Calculated properties

## AcN₂ (P3₁21, #152)
r²SCAN results
incompressibility: 105 GPa

## Ga₂CoFe (P4/mmm, #123)
r²SCAN results
incompressibility: 161 GPa

## K2BaV2(PO4)4 (C2/m)
r2SCAN+U results
incompressibility: 55 GPa

## Sn₂LiF₉ (P-3c1, #165)
r²SCAN results
incompressibility: 24 GPa

## Nb₃Ca₂Ge₄ (Pnma, #62)
r²SCAN results
incompressibility: 107 GPa

## Bi₂Pd (I4/mmm, #139)
r²SCAN results
incompressibility: 52 GPa

## TiHf₆ScN₁₀ (C2/m, #12)
r²SCAN results
incompressibility: 246 GPa

## Zn₂₁Pd₅ (Fmm2, #42)
r²SCAN results
incompressibility: 119 GPa

## Zr₂O₂SeS (P2₁, #4)
r2SCAN+rVV10 results
incompressibility: 141 GPa

## Sn2AsTe (R3m)
r2SCAN+rVV10 results
incompressibility: 36 GPa

## Cd₅Hg₃P₁₆ (P1, #1)
r2SCAN+rVV10 results
incompressibility: 63 GPa

## lanthanum tritelluride (LaTe₃) (Cmcm, #63)
r2SCAN+D4 results
incompressibility: 40 GPa

## Rh₆AlAg₂₄GdF₄₈ (P1, #1)
r²SCAN results
incompressibility: 63 GPa

## CsLaAu2Bi2 (P63/mmc)
r²SCAN results
incompressibility: 35 GPa

## ThGeO (I41/amd)
r²SCAN results
incompressibility: 127 GPa

## β-FeB₄O₇
r2SCAN+U results
incompressibility: 229 GPa

## Nb₃Sb₄Te₃ (Im-3m, #229)
r²SCAN results
incompressibility: 95 GPa

## Ru₂Mo₂Ti₃ (R-3m, #166)
r²SCAN results
incompressibility: 221 GPa

## Ni₉PrSi₂ (I4₁/amd, #141)
r²SCAN results
incompressibility: 184 GPa

## Ta₄C₃N (Pm-3m, #221)
GGA-PBEsol results
incompressibility: 349 GPa

## CdHg₂Te₂S (Cmc2₁, #36)
r2SCAN+rVV10 results
incompressibility: 48 GPa

## Magnéli phase Ti₉O₁₇
r²SCAN results
incompressibility: 206 GPa

## Co₄Th₇Ge₃Si₆ (P-6, #174)
r²SCAN results
incompressibility: 119 GPa

## Li9Hf27N32 (R-3m)
r²SCAN results
incompressibility: 218 GPa